| compound | system | method | remark | result |
|---|---|---|---|---|
| the reaction Co(iPr-amd)2* → Co(iPr-amd)* + iPr-amd* on Al/Co-terminated CoAl(110) | iPr-amd: N,N'-diisopropylacetamidinate | optB88-vdW//rev-vdW-DF2 | this method puts whole depositions too far uphill; the program warned about an electronic state | reaction energy for separately adsorbed reactants and products -1.06 eV |
| CH3N(CH3)CH2C(CH3)O adsorbed on the Ni/Si termination of NiSi(111) | - | detailed balance with unit sticking on optB88-vdW//rev-vdW-DF2 | the same calculation in rev-vdW-DF2 missed its lab check on binding energies | log10 of the rate constant for desorption in s⁻¹ at 200 °C -7.8; log10 of the rate constant for desorption in s⁻¹ at 300 °C -2.8; log10 of the rate constant for desorption in s⁻¹ at 400 °C 0.7 |